DFT results

Task: estimate the optB88-vdW on rev-vdW-DF2 geometries result for an ordered monolayer of the carboxylic acid C12H24O2 (R-COOH → RCOO* + ½ H2, R = undecyl) on clean Ag(111) (3.97 molecules per nm², 2 per cell) (remark: this kind of calculation missed its lab check; such changes were mostly too negative; noisy by about 0.05 eV).
Answer: coating-induced work function change -0.06 eV

Q: What does rev-vdW-DF2 give for an ordered monolayer of the carboxylic acid C13H26O2 (R-COOH → RCOO* + H*, R = dodecyl, H* on a surface anion) on Al2O3(1-102) (α phase, clean surface) (2.74 molecules per nm², 2 per cell) (remark: this kind of calculation missed its lab check; such changes were mostly too negative)?
A: The work function change upon coating (vacuum level shift, no band bending) is -1.04 eV.

Q: What does rev-vdW-DF2 give for an ordered monolayer of the carboxylic acid C7H6O2 (R-COOH → RCOO* + ½ H2, R = phenyl) on clean Ir(111) (3.93 molecules per nm², 2 per cell) (remark: this kind of calculation missed its lab check; such changes were mostly too negative)?
A: The coating-induced work function change is -2.14 eV.

Task: estimate the BEEF-vdW on rev-vdW-DF2 geometries result for an ordered monolayer of the carboxylic acid C7HF5O2 (R-COOH → RCOO* + ½ H2, R = pentafluorophenyl) on clean Pt(111) (4.28 molecules per nm², 2 per cell) (remark: this kind of calculation missed its lab check; such changes were mostly too negative).
Answer: coating-induced work function change -0.16 eV

Q: What does optB88-vdW on rev-vdW-DF2 geometries give for an ordered monolayer of the sulfonic acid C12H26O3S (R-SO3H → RSO3* + ½ H2, R = dodecyl) on clean Al(111) (4.84 molecules per nm², 1 per cell) (remark: this kind of calculation missed its lab check; such changes were mostly too negative; noisy by about 0.05 eV; a thicker slab binds a little more weakly)?
A: The coating-induced work function change is -1.94 eV.

Q: What does rev-vdW-DF2 give for an ordered monolayer of the alcohol C4H10O (R-OH → RO* + H*, R = butyl, H* on a surface anion) on clean MgO(100) surface (3.79 molecules per nm², 1 per cell) (remark: this kind of calculation missed its lab check; such changes were mostly too negative; protons moved, so the layer isn't quite the equation's product)?
A: The work function change upon coating (vacuum level shift, no band bending) is -0.37 eV.

Q: What does r2SCAN+rVV10 on rev-vdW-DF2 geometries give for an ordered monolayer of the alcohol C10H5F17O (R-OH → RO* + H*, R = 1H,1H,2H,2H-perfluorodecyl, H* on a surface anion) on pristine (001) facet of monoclinic-phase HfO2 (2.53 molecules per nm², 2 per cell) (remark: this kind of calculation missed its lab check; such changes were mostly too negative; the surface may rebuild to a lower form)?
A: The work function change upon coating (vacuum level shift, no band bending) is -0.82 eV.

Q: What does rev-vdW-DF2 give for an ordered monolayer of the thiol C11H24S (R-SH → RS* + H*, R = undecyl, H* on a surface anion) on bare wurtzite ZnO(10-10) (3.98 molecules per nm², 2 per cell) (remark: this kind of calculation missed its lab check; such changes were mostly too negative)?
A: The work function change upon coating (vacuum level shift, no band bending) is -0.80 eV.

Task: estimate the r2SCAN+rVV10 on rev-vdW-DF2 geometries result for an ordered monolayer of the alkyne C12H5F17 (Ge-H* + R-C≡CH → Ge-CH=CHR*, R = 1H,1H,2H,2H-perfluorodecyl) on H–Ge(111) (one H on each surface Ge) (2.89 molecules per nm², 2 per cell) (remark: this kind of calculation missed its lab check; such changes were mostly too negative).
Answer: work function change upon coating (vacuum level shift, no band bending) 0.92 eV

Q: What does optB88-vdW on rev-vdW-DF2 geometries give for an ordered monolayer of C6H6O (R-OH → RO* + H*, R = phenyl, H* on a surface anion) on bare AlN(10-10) (4.32 molecules per nm², 2 per cell) (remark: this kind of calculation missed its lab check; such changes were mostly too negative)?
A: The work function change upon coating (vacuum level shift, no band bending) is -0.42 eV.

Q: What does rev-vdW-DF2 give for an ordered monolayer of the alkyne C8H6 (R-C≡CH → RCC* + ½ H2, R = phenyl) on clean Cu(100) (4.51 molecules per nm², 2 per cell) (remark: this kind of calculation missed its lab check; such changes were mostly too negative)?
A: The coating-induced work function change is -1.59 eV.

Q: What does rev-vdW-DF2 give for an ordered monolayer of the thiol C18H38S (R-SH → RS* + H*, R = octadecyl, H* on a surface anion) on bare RuO2(110) (5.1 molecules per nm², 2 per cell) (remark: this kind of calculation missed its lab check; r2SCAN+rVV10's magnetism here may be an artefact; such changes were mostly too negative; without spin, though the layer may be magnetic)?
A: The coating-induced work function change is -2.07 eV.

Task: estimate the optB88-vdW on rev-vdW-DF2 geometries result for an ordered monolayer of the carboxylic acid C7HF5O2 (R-COOH → RCOO* + H*, R = pentafluorophenyl, H* on a surface anion) on pristine (001) facet of monoclinic-phase WO3 (3.69 molecules per nm², 2 per cell) (remark: this kind of calculation missed its lab check; such changes were mostly too negative; protons moved, so the layer isn't quite the equation's product).
Answer: work function change upon coating (vacuum level shift, no band bending) -0.99 eV

Q: What does rev-vdW-DF2 give for an ordered monolayer of the carboxylic acid C5H10O2 (R-COOH → RCOO* + ½ H2, R = butyl) on clean Rh(111) (5.36 molecules per nm², 1 per cell) (remark: this kind of calculation missed its lab check; such changes were mostly too negative)?
A: The coating-induced work function change is -1.75 eV.

Task: estimate the rev-vdW-DF2 result for an ordered monolayer of the phosphonic acid C11H25O4P (R-PO(OH)2 → RPO3H* + ½ H2, R = 11-hydroxyundecyl) on bare NiAl(110) (3.46 molecules per nm², 2 per cell) (remark: this kind of calculation missed its lab check; such changes were mostly too negative).
Answer: coating-induced work function change -1.21 eV

Q: What does BEEF-vdW on rev-vdW-DF2 geometries give for an ordered monolayer of the amine C4H11N (R-NH2 → RNH2*, R = butyl) on bare hexagonal La2O3(0001) (2.99 molecules per nm², 2 per cell) (remark: this kind of calculation missed its lab check; such changes were mostly too negative)?
A: The work function change upon coating (vacuum level shift, no band bending) is -1.18 eV.

Task: estimate the BEEF-vdW on rev-vdW-DF2 geometries result for an ordered monolayer of the alkyne C8H6 (R-C≡CH → RCC* + ½ H2, R = phenyl) on bare TiN(100) (4.48 molecules per nm², 2 per cell) (remark: this kind of calculation missed its lab check; such changes were mostly too negative).
Answer: coating-induced work function change 1.00 eV

Q: What does BEEF-vdW on rev-vdW-DF2 geometries give for an ordered monolayer of the thiol C7H8S (R-SH → RS* + H*, R = benzyl, H* on a surface anion) on TiO2 (anatase, (101) surface, no adsorbates) (2.58 molecules per nm², 1 per cell) (remark: this kind of calculation missed its lab check; such changes were mostly too negative; protons moved, so the layer isn't quite the equation's product)?
A: The work function change upon coating (vacuum level shift, no band bending) is -1.14 eV.

Q: What does rev-vdW-DF2 give for an ordered monolayer of the aminosilane C11H19NSi (O-H* + R-SiMe2(NMe2) → O-SiMe2R* + HNMe2, R = benzyl) on β-Si3N4(0001) substrate with 6.0 OH sites/nm² and 6.0 NH sites/nm² (2 molecules per nm², 1 per cell) (remark: this kind of calculation missed its lab check; such changes were mostly too negative)?
A: The work function change upon coating (vacuum level shift, no band bending) is -0.95 eV.

Task: estimate the BEEF-vdW on rev-vdW-DF2 geometries result for an ordered monolayer of the carboxylic acid C5H10O2 (R-COOH → RCOO* + ½ H2, R = butyl) on clean Pd(111) (4.36 molecules per nm², 2 per cell) (remark: this kind of calculation missed its lab check; r2SCAN+rVV10's magnetism here may be an artefact; such changes were mostly too negative).
Answer: coating-induced work function change -1.04 eV

Q: What does optB88-vdW on rev-vdW-DF2 geometries give for an ordered monolayer of the thiol C6HF5S (R-SH → RS* + ½ H2, R = pentafluorophenyl) on clean Ta(110) (3.26 molecules per nm², 2 per cell) (remark: this kind of calculation missed its lab check; such changes were mostly too negative; noisy by about 0.05 eV; a ring has leant over, and binds through its carbons)?
A: The coating-induced work function change is 0.56 eV.

Q: What does r2SCAN+rVV10 on rev-vdW-DF2 geometries give for an ordered monolayer of the carboxylic acid C12H24O2 (R-COOH → RCOO* + ½ H2, R = undecyl) on clean Ni(111) (3.85 molecules per nm², 1 per cell) (remark: this kind of calculation missed its lab check; such changes were mostly too negative)?
A: The coating-induced work function change is -1.16 eV.

Task: estimate the BEEF-vdW on rev-vdW-DF2 geometries result for an ordered monolayer of the carboxylic acid C8H8O2 (R-COOH → RCOO* + ½ H2, R = benzyl) on clean Co(0001) (3.81 molecules per nm², 2 per cell) (remark: this kind of calculation missed its lab check; such changes were mostly too negative).
Answer: coating-induced work function change -1.02 eV

Task: estimate the optB88-vdW on rev-vdW-DF2 geometries result for an ordered monolayer of the amine C4H11N (R-NH2 → RNH2*, R = butyl) on bare β-Ga2O3(010) (2.91 molecules per nm², 2 per cell) (remark: this kind of calculation missed its lab check; such changes were mostly too negative; includes a rearrangement of the surface).
Answer: work function change upon coating (vacuum level shift, no band bending) -1.74 eV

Q: What does rev-vdW-DF2 give for an ordered monolayer of the thiol C6H5F9S (R-SH → RS* + ½ H2, R = 1H,1H,2H,2H-perfluorohexyl) on bare Ru(0001) (2.65 molecules per nm², 1 per cell) (remark: this kind of calculation missed its lab check; such changes were mostly too negative)?
A: The coating-induced work function change is -0.32 eV.

Task: estimate the rev-vdW-DF2 result for an ordered monolayer of the alcohol C18H38O (R-OH → RO* + ½ H2, R = octadecyl) on clean Au(111) (4.58 molecules per nm², 1 per cell) (remark: this kind of calculation missed its lab check; such changes were mostly too negative; without the herringbone reconstruction).
Answer: coating-induced work function change -0.93 eV

Task: estimate the rev-vdW-DF2 result for an ordered monolayer of the carboxylic acid C8H8O2 (R-COOH → RCOO* + H*, R = benzyl, H* on a surface anion) on bare GaN(10-10) (4.06 molecules per nm², 2 per cell) (remark: this kind of calculation missed its lab check; such changes were mostly too negative).
Answer: work function change upon coating (vacuum level shift, no band bending) -0.81 eV

Task: estimate the rev-vdW-DF2 result for an ordered monolayer of the alkyne C12H5F17 (C-H* + R-C≡CH → C-CH=CHR*, R = 1H,1H,2H,2H-perfluorodecyl) on diamond(111), with one H on each top C atom (2.61 molecules per nm², 1 per cell) (remark: this kind of calculation missed its lab check; such changes were mostly too negative).
Answer: work function change upon coating (vacuum level shift, no band bending) 0.17 eV

Task: estimate the rev-vdW-DF2 result for an ordered monolayer of the sulfonic acid C4H10O3S (R-SO3H → RSO3* + H*, R = butyl, H* on a surface anion) on bare tetragonal SrTiO3(001), TiO2-ended (4.95 molecules per nm², 3 per cell) (remark: this kind of calculation missed its lab check; such changes were mostly too negative).
Answer: work function change upon coating (vacuum level shift, no band bending) -0.19 eV

Task: estimate the r2SCAN+rVV10 on rev-vdW-DF2 geometries result for an ordered monolayer of the silanetriol C4H12O3Si (O-H* + R-Si(OH)3 → O-Si(OH)2R* + H2O, R = butyl) on 4H-SiC(0001) slab whose top Si atoms each carry one OH (4.07 molecules per nm², 1 per cell) (remark: this kind of calculation missed its lab check; on the hexagonally stacked one of this polytype's two terraces; such changes were mostly too negative; the silanes aren't cross-linked; the uncoated slab has two close forms, which differ in work function).
Answer: work function change upon coating (vacuum level shift, no band bending) 0.84 eV

Task: estimate the r2SCAN+rVV10 on rev-vdW-DF2 geometries result for an ordered monolayer of the carboxylic acid C12H24O3 (R-COOH → RCOO* + H*, R = 11-hydroxyundecyl, H* on a surface anion) on clean rutile SnO2(110) slab (3.11 molecules per nm², 2 per cell) (remark: this kind of calculation missed its lab check; sensitive to the slab's thickness; such changes were mostly too negative).
Answer: work function change upon coating (vacuum level shift, no band bending) -2.57 eV

Task: estimate the r2SCAN+rVV10 on rev-vdW-DF2 geometries result for an ordered monolayer of the phosphonic acid C11H25O3P (R-PO(OH)2 → RPO3H* + ½ H2, R = undecyl) on clean RuAl(110) surface (3.19 molecules per nm², 2 per cell) (remark: this kind of calculation missed its lab check; r2SCAN+rVV10's magnetism here may be an artefact; such changes were mostly too negative).
Answer: coating-induced work function change -1.53 eV